Simulation summary

Crystal & Symmetry & System & expt. & Functional & Remark & Result \\
\hline
BaSi2 & P4332 & at 3 GPa & BaSi2 (orthorhombic, BaSi2 type, Pnma) at ambient pressure: band gap = 1.3 eV (300 K, indirect; one of two listed values) & DFT-HSE06 & - & calculated VBM–CBM gap 0.4 eV \\
CdTa & Cmme, orthorhombic & - & - & DFT-r2SCAN & - & DOS near E$_{F}$ (about ±0.2 eV) 0.448 states/eV per atom; avg. Fermi velocity v$_{F}$ 5.515 10⁵ m/s \\
Ta2Si & I4/mcm & +2.4% uniaxial strain along [110] & - & MACE-MPA-0 (machine-learned potential) & - & E$_{strained}$ − E$_{unstrained}$ 8.937 meV/atom; stress along the uniaxial loading direction (positive for tension) 7.276 GPa \\
Pb2UP2O10 & C2/m & - & - & HLE16 & doubtful & directionally averaged hole effective mass (harmonic mean) 5.044 mₑ \\
TiMnF$_{6}$ & P$\bar{1}$, triclinic & biaxial ε$_{∥}$ = -2%, (010) plane & - & HSE12s & doubtful & electron band mass 6.24 mₑ \\
Co$_{3}$Sc$_{2}$Si & P6$_{3}$/mmc, hexagonal & - & - & DFT-PBEsol & - & elastic modulus C$_{44}$ 64.13 GPa; Poisson's ratio (Voigt–Reuss–Hill average) 0.283; longitudinal sound velocity v$_{l}$ (polycrystalline) 6.782 km/s; polycrystalline transverse sound velocity 3.733 km/s; elastic Debye temperature θ$_{D}$ 525.9 K \\
HoPo & I4/mmm & +3% biaxial strain in the (001) plane & - & HSE03 & doubtful: the cells may be in different spin or electronic states, so their differences needn't come from the stated change & DOS near E$_{F}$ (about ±0.4 eV) 1.108 states/eV per atom; highest spin magnetic moment among all atomic sites 3.101 Bohr magnetons \\
GaNi$_{3}$ & I4/mmm, tetragonal & - & - & OFR2 & - & DOS near E$_{F}$ (about ±0.2 eV) 1.329 states/eV per atom; avg. Fermi velocity v$_{F}$ 1.839 10⁵ m/s \\